a-InGaZnO4, O atom (neighbours Ga at 1.89 Å (which has 4 O), Ga at 2.04 Å (5 O), Zn at 2.08 Å (4 O), Zn at 2.16 Å (4 O); 3.71 Å from the defect) at an O vacancy (charge +2; the missing O was bonded to 1 Ga and 2 Zn; nearest metals Zn at 2.3 Å, Zn at 3.0 Å, Ga at 3.4 Å, Zn at 3.5 Å and Ga at 3.6 Å), broadening = 1 eV, energy calibrated to expt. ZnO peak by r2SCAN with half a core hole (remark: not checked against measurements; a learned potential made the glass; includes a lasting rearrangement of the glass) → peak cross-section of the O K-edge absorption (1st of 2 peaks) 1.52 Mb, peak cross-section of the O K-edge absorption (2nd of 2 peaks) 0.85 Mb
amorphous InGaO_x (In/Ga = 1/1), O atom (neighbours Ga at 1.83 Å (which has 5 O), In at 2.05 Å (5 O), In at 2.12 Å (5 O)), pristine, quenched model 4, 1 eV broadening, energies calibrated against the measured ZnO peak by r2SCAN with a full core hole (remark: not checked against measurements; a learned potential made the glass) → peak cross-section of the O K-edge absorption (1st of 2 peaks) 0.77 Mb, peak cross-section of the O K-edge absorption (2nd of 2 peaks) 1.21 Mb
amorphous InGaZnO_x (In/Ga/Zn molar ratio 3/1/1), O atom (neighbours Ga at 1.84 Å (which has 4 O), Zn at 1.97 Å (4 O), In at 2.21 Å (6 O)), pristine, quenched model 3, 1 eV broadening, energies calibrated against the measured ZnO peak by r2SCAN with a full core hole (remark: not checked against measurements; a learned potential made the glass) → peak cross-section of the O K-edge absorption (1st of 4 peaks) 1.01 Mb, peak cross-section of the O K-edge absorption (2nd of 4 peaks) 0.75 Mb, peak cross-section of the O K-edge absorption (3rd of 4 peaks) 0.73 Mb, peak cross-section of the O K-edge absorption (4th of 4 peaks) 0.63 Mb
amorphous InZnO_x (In/Zn = 1/1), O atom (neighbours Zn at 1.89 Å (which has 4 O), Zn at 1.98 Å (4 O), In at 2.04 Å (6 O), In at 2.15 Å (6 O)), pristine, quenched model 4, 1 eV broadening, energies calibrated against the measured ZnO peak by r2SCAN with a full core hole (remark: not checked against measurements; a learned potential made the glass) → peak cross-section of the O K-edge absorption (1st of 2 peaks) 0.95 Mb, peak cross-section of the O K-edge absorption (2nd of 2 peaks) 1.08 Mb
amorphous InGaZnO_x (In/Ga/Zn molar ratio 4/1/1), O atom (of a hydroxyl; neighbours In at 2.12 Å (which has 6 O), In at 2.12 Å (5 O), In at 2.38 Å (6 O); H at 0.978 Å; 0.98 Å from the defect) at interstitial H (charge +1; as a hydroxyl; nearest metals In at 2.3 Å, In at 2.6 Å, Zn at 2.6 Å, In at 2.6 Å and In at 2.8 Å), broadening = 1 eV, energy calibrated to expt. ZnO peak by LAK with a full core hole on r2SCAN geometries (remark: not checked against measurements; a learned potential made the glass) → peak cross-section of the O K-edge absorption (1st of 2 peaks) 1.20 Mb, peak cross-section of the O K-edge absorption (2nd of 2 peaks) 1.08 Mb
a-Ga2O3, O atom (neighbours Ga at 1.76 Å (which has 4 O), Ga at 1.80 Å (4 O)), pristine, quenched model 3, 1 eV broadening, energies calibrated against the measured ZnO peak by r2SCAN with half a core hole (remark: not checked against measurements; a learned potential made the glass) → peak cross-section of the O K-edge absorption (1st of 3 peaks) 1.00 Mb, peak cross-section of the O K-edge absorption (2nd of 3 peaks) 0.96 Mb, peak cross-section of the O K-edge absorption (3rd of 3 peaks) 0.48 Mb
amorphous In-Ga-Zn oxide (In:Ga:Zn = 1:1:2), O atom (neighbours Ga at 1.83 Å (which has 4 O), Zn at 1.92 Å (4 O), Zn at 1.95 Å (4 O)), defect-free, quenched sample 4, 1 eV broadening, energy scale calibrated to ZnO's measured peak by r2SCAN with a full core hole (remark: not checked against measurements; a learned potential made the glass) → peak cross-section of the O K-edge absorption (the only peak) 1.03 Mb
amorphous In-Ga-Zn oxide (In:Ga:Zn = 1:1:4), O atom (neighbours Zn at 1.95 Å (which has 4 O), Zn at 2.09 Å (4 O), Zn at 2.12 Å (5 O), In at 2.13 Å (5 O)), defect-free, quenched sample 1, 1 eV broadening, energy scale calibrated to ZnO's measured peak by r2SCAN with a full core hole (remark: not checked against measurements; a learned potential made the glass) → peak cross-section of the O K-edge absorption (1st of 2 peaks) 1.17 Mb, peak cross-section of the O K-edge absorption (2nd of 2 peaks) 0.35 Mb
amorphous InGaZnO_x (In/Ga/Zn molar ratio 10/1/1), O atom (neighbours In at 2.11 Å (which has 5 O), In at 2.23 Å (4 O), In at 2.25 Å (5 O), In at 2.34 Å (5 O); 2.09 Å from the defect) at an O vacancy (charge +2; the missing O was bonded to 4 In; nearest metals In at 2.1 Å, In at 2.3 Å, In at 2.7 Å, In at 2.9 Å and In at 3.2 Å), broadening = 1 eV, energy calibrated to expt. ZnO peak by r2SCAN with half a core hole (remark: not checked against measurements; a learned potential made the glass) → peak cross-section of the O K-edge absorption (1st of 3 peaks) 1.35 Mb, peak cross-section of the O K-edge absorption (2nd of 3 peaks) 0.72 Mb, peak cross-section of the O K-edge absorption (3rd of 3 peaks) 0.85 Mb
a-In2O3, O atom (neighbours In at 2.08 Å (which has 5 O), In at 2.13 Å (5 O), In at 2.38 Å (6 O), In at 2.64 Å (6 O); 3.89 Å from the defect) at an O vacancy (charge 0; the missing O was bonded to 4 In; nearest metals In at 1.8 Å, In at 2.2 Å, In at 2.9 Å, In at 3.0 Å and In at 3.1 Å), broadening = 1 eV, energy calibrated to expt. ZnO peak by LAK with a full core hole on r2SCAN geometries (remark: not checked against measurements; a learned potential made the glass; it may ionize in a larger cell; includes a lasting rearrangement of the glass) → peak cross-section of the O K-edge absorption (1st of 4 peaks) 0.89 Mb, peak cross-section of the O K-edge absorption (2nd of 4 peaks) 0.66 Mb, peak cross-section of the O K-edge absorption (3rd of 4 peaks) 0.56 Mb, peak cross-section of the O K-edge absorption (4th of 4 peaks) 0.40 Mb
amorphous InGaZnO_x (In/Ga/Zn molar ratio 5/1/6), O atom (of a hydroxyl; neighbours Zn at 2.03 Å (which has 4 O), In at 2.25 Å (6 O), In at 2.33 Å (6 O); H at 0.971 Å; 0.97 Å from the defect) at interstitial H (charge +1; as a hydroxyl; nearest metals Zn at 2.4 Å, Zn at 2.6 Å, In at 2.7 Å, In at 2.9 Å and Zn at 3.0 Å), broadening = 1 eV, energy calibrated to expt. ZnO peak by r2SCAN with a full core hole (remark: not checked against measurements; a learned potential made the glass) → peak cross-section of the O K-edge absorption (1st of 2 peaks) 1.55 Mb, peak cross-section of the O K-edge absorption (2nd of 2 peaks) 0.95 Mb
amorphous InGaZnO_x (In/Ga/Zn molar ratio 2/1/1), O atom (of a hydroxyl; neighbours Zn at 2.01 Å (which has 4 O), In at 2.29 Å (6 O), In at 2.40 Å (5 O); H at 0.993 Å; 0.99 Å from the defect) at interstitial H (charge +1; as a hydroxyl; nearest metals Zn at 2.3 Å, Zn at 2.3 Å, In at 2.6 Å, Ga at 2.8 Å and In at 3.0 Å), broadening = 1 eV, energy calibrated to expt. ZnO peak by r2SCAN with a full core hole (remark: not checked against measurements; a learned potential made the glass) → peak cross-section of the O K-edge absorption (1st of 2 peaks) 1.11 Mb, peak cross-section of the O K-edge absorption (2nd of 2 peaks) 1.28 Mb
amorphous In-Ga-Zn oxide (In:Ga:Zn = 4:2:3), O atom (neighbours In at 2.10 Å (which has 6 O), In at 2.11 Å (6 O), In at 2.17 Å (6 O), Zn at 2.34 Å (5 O)), defect-free, quenched sample 2, 1 eV broadening, energy scale calibrated to ZnO's measured peak by r2SCAN with half a core hole (remark: not checked against measurements; a learned potential made the glass) → peak cross-section of the O K-edge absorption (1st of 3 peaks) 1.06 Mb, peak cross-section of the O K-edge absorption (2nd of 3 peaks) 1.03 Mb, peak cross-section of the O K-edge absorption (3rd of 3 peaks) 0.37 Mb
amorphous InGaO_x (In/Ga = 3/1), O atom (neighbours Ga at 1.83 Å (which has 4 O), In at 2.12 Å (5 O), In at 2.14 Å (6 O); 3.62 Å from the defect) at an O vacancy (charge 0; the missing O was bonded to 2 In and 1 Ga; nearest metals Ga at 1.6 Å, In at 2.0 Å, In at 2.6 Å, In at 2.9 Å and In at 3.7 Å), broadening = 1 eV, energy calibrated to expt. ZnO peak by LAK with a full core hole on r2SCAN geometries (remark: not checked against measurements; a learned potential made the glass) → peak cross-section of the O K-edge absorption (1st of 2 peaks) 1.13 Mb, peak cross-section of the O K-edge absorption (2nd of 2 peaks) 0.82 Mb
amorphous In-Ga-Zn oxide (In:Ga:Zn = 2:1:2), O atom (of a hydroxyl; neighbours Zn at 1.94 Å (which has 4 O), In at 2.06 Å (5 O); H at 0.979 Å; 0.98 Å from the defect) at interstitial H (charge +1; as a hydroxyl; nearest metals Zn at 2.5 Å, Zn at 2.5 Å, Zn at 2.5 Å, In at 2.6 Å and In at 2.7 Å), 1 eV broadening, energy scale calibrated to ZnO's measured peak by r2SCAN with half a core hole (remark: not checked against measurements; a learned potential made the glass; the structure isn't a minimum in HSE06) → peak cross-section of the O K-edge absorption (1st of 3 peaks) 0.82 Mb, peak cross-section of the O K-edge absorption (2nd of 3 peaks) 1.10 Mb, peak cross-section of the O K-edge absorption (3rd of 3 peaks) 0.97 Mb
amorphous InGaZnO_x (In/Ga/Zn molar ratio 1/3/2), O atom (neighbours Ga at 1.81 Å (which has 3 O), Ga at 1.90 Å (4 O), Zn at 2.09 Å (4 O); 2.7 Å from the defect) at an O vacancy (charge +2; the missing O was bonded to 2 Ga and 1 Zn; nearest metals Ga at 2.3 Å, Zn at 2.7 Å, Ga at 3.2 Å, Ga at 3.4 Å and Zn at 3.5 Å), broadening = 1 eV, energy calibrated to expt. ZnO peak by r2SCAN with a full core hole (remark: not checked against measurements; a learned potential made the glass) → peak cross-section of the O K-edge absorption (1st of 3 peaks) 1.10 Mb, peak cross-section of the O K-edge absorption (2nd of 3 peaks) 0.81 Mb, peak cross-section of the O K-edge absorption (3rd of 3 peaks) 0.38 Mb
amorphous In-Ga-Zn oxide (In:Ga:Zn = 1:3:6), O atom (neighbours Ga at 1.84 Å (which has 4 O), Zn at 2.00 Å (4 O), Zn at 2.03 Å (4 O), Zn at 2.04 Å (5 O)), defect-free, quenched sample 1, 1 eV broadening, energy scale calibrated to ZnO's measured peak by r2SCAN with half a core hole (remark: not checked against measurements; a learned potential made the glass) → peak cross-section of the O K-edge absorption (1st of 2 peaks) 1.45 Mb, peak cross-section of the O K-edge absorption (2nd of 2 peaks) 1.20 Mb
amorphous InGaZnO_x (In/Ga/Zn molar ratio 1/2/1), O atom (neighbours Ga at 1.88 Å (which has 4 O), Ga at 1.94 Å (4 O), In at 2.16 Å (5 O), Zn at 2.29 Å (4 O); 2.33 Å from the defect) at an O vacancy (charge +2; the missing O was bonded to 2 Ga and 1 Zn; nearest metals Zn at 2.2 Å, Ga at 2.3 Å, Ga at 2.3 Å, Ga at 3.0 Å and Ga at 3.2 Å), broadening = 1 eV, energy calibrated to expt. ZnO peak by r2SCAN with a full core hole (remark: not checked against measurements; a learned potential made the glass) → peak cross-section of the O K-edge absorption (1st of 2 peaks) 1.44 Mb, peak cross-section of the O K-edge absorption (2nd of 2 peaks) 1.04 Mb
amorphous InGaZnO_x (In/Ga/Zn molar ratio 3/1/2), O atom (neighbours Zn at 1.90 Å (which has 4 O), In at 2.03 Å (6 O), In at 2.05 Å (6 O)), sample from quench run 4, no defects, structurally rearranged to lower energy, line broadening of 1 eV, absolute energy scale set by the measured peak of ZnO by r2SCAN with half a core hole (remark: not checked against measurements; a learned potential made the glass) → peak cross-section of the O K-edge absorption (1st of 2 peaks) 1.01 Mb, peak cross-section of the O K-edge absorption (2nd of 2 peaks) 1.06 Mb
amorphous InGaZnO_x (In/Ga/Zn molar ratio 5/1/3), O atom (neighbours Zn at 1.86 Å (which has 4 O), In at 2.12 Å (5 O), In at 2.20 Å (6 O), Zn at 2.28 Å (5 O)), pristine, quenched model 1, 1 eV broadening, energies calibrated against the measured ZnO peak by LAK with a full core hole on r2SCAN geometries (remark: not checked against measurements; a learned potential made the glass) → peak cross-section of the O K-edge absorption (1st of 3 peaks) 1.10 Mb, peak cross-section of the O K-edge absorption (2nd of 3 peaks) 0.70 Mb, peak cross-section of the O K-edge absorption (3rd of 3 peaks) 0.52 Mb
amorphous InZnO_x (In/Zn = 1/3), O atom (neighbours Zn at 1.98 Å (which has 4 O), In at 2.06 Å (5 O), Zn at 2.07 Å (4 O), In at 2.17 Å (5 O); 3.47 Å from the defect) at an O vacancy (charge +2; the missing O was bonded to 1 In and 3 Zn; nearest metals Zn at 1.7 Å, In at 2.0 Å, Zn at 2.6 Å, Zn at 3.1 Å and Zn at 3.2 Å), broadening = 1 eV, energy calibrated to expt. ZnO peak by r2SCAN with a full core hole (remark: not checked against measurements; a learned potential made the glass) → peak cross-section of the O K-edge absorption (1st of 4 peaks) 0.88 Mb, peak cross-section of the O K-edge absorption (2nd of 4 peaks) 1.02 Mb, peak cross-section of the O K-edge absorption (3rd of 4 peaks) 0.45 Mb, peak cross-section of the O K-edge absorption (4th of 4 peaks) 0.46 Mb